According to GGA-PBEsol, a (001)-oriented orthorhombic Hf-Ru-Sn compound Hf₅Ru₆Sn surface [Immm] (film thickness 20.4 Å) has a WF of 4.47 eV. According to r²SCAN, the (101) surface of Sr2Pd [I4/mcm] (10.1 Å film) has a WF of 2.58 eV.